DFT results

rhombohedral Al2 As7 Ga1 In4 in R3m, neutral In self-interstitial, 42-atom cell, from the pure elements by DFT (PBEsol) (remark: doubtful) -> E_f 2.01 eV
monoclinic Au1 Cd1 Cs1 Se2 in C2/m, neutral antisite Cd on the Au sublattice, 30-atom cell, from the pure elements by SCAN+rVV10 (remark: doubtful: it includes the strain energy of another functional's geometry) -> E_f 0.84 eV
GaAl2P3 in P3m1, neutral P vacancy (next to 3 Al and 1 Ga), 24-atom cell, from the pure elements by DFT (r2SCAN) -> E_f 4.40 eV
tetragonal Ge5 N8 Sn1 in I-4, neutral antisite Sn on the Ge sublattice (site 2 of 2), 28-atom cell, from the pure elements by MACE-MPA-0 (machine-learned potential) -> E_f 0.24 eV
rhombohedral Au1 Mg4 Pd3 in R-3m, neutral antisite Pd on the Au sublattice, 32-atom cell, from the pure elements by GAM (remark: doubtful: it includes the strain energy of another functional's geometry) -> E_f -0.66 eV
triclinic Hg2 Se2 Te5 Zn5 in P1, neutral Zn monovacancy (site 5 of 5), 28-atom cell, from the pure elements by r2SCAN+D4 -> E_f 2.56 eV
orthorhombic Ir5 Ta3 in Cmmm, neutral Ir monovacancy (site 2 of 3), 32-atom cell, Ir-rich by DFT (PBEsol) -> E_f 3.22 eV
YCuO3 in Pnma, neutral O interstitial, 40-atom cell, from the pure elements by SevenNet-l3i5 (machine-learned potential) -> E_f 1.42 eV
tetragonal Cu4 P2 Sc1 in P4₂/mnm, neutral P monovacancy, 28-atom cell, from the pure elements by DFT (PBEsol) -> E_f 2.33 eV
tetragonal O6 Ta2 Ti1 in P4₂/mnm, neutral antisite Ta on the Ti sublattice, 36-atom cell, from the pure elements by DFT (PBEsol) (remark: doubtful) -> E_f 1.41 eV
monoclinic Cd1 Hg1 Te5 Zn3 in Cm, neutral Hg self-interstitial, 30-atom cell, from the pure elements by PET-MAD-S 1.6 (machine-learned potential) -> E_f 1.67 eV
tetragonal titanium monotelluride (TiTe) in P4/nmm, neutral Ti monovacancy, 32-atom cell, Te-rich by DFT (LDA) (remark: doubtful: it includes the strain energy of another functional's geometry) -> E_f -0.29 eV
orthorhombic Hf6 Mn1 Zn5 in Immm, neutral Hf monovacancy (next to 6 Hf, 1 Mn and 7 Zn), 24-atom cell, from the pure elements by DFT (PBEsol) -> E_f 2.09 eV
cubic F3 Fr1 Sr1 in Pm-3m, neutral Sr monovacancy, 35-atom cell, from the pure elements by SOGGA (remark: doubtful: it includes the strain energy of another functional's geometry) -> E_f 13.04 eV
orthorhombic Ir5 Ta1 in Cmmm, neutral antisite Ir on the Ta sublattice, 36-atom cell, Ta-rich by DFT (r2SCAN) -> E_f 3.79 eV
monoclinic In2 N6 Sc3 Y1 in P2/m, neutral N monovacancy (next to 4 In and 2 Sc), 24-atom cell, from the pure elements by SevenNet-0 (machine-learned potential) -> E_f 1.87 eV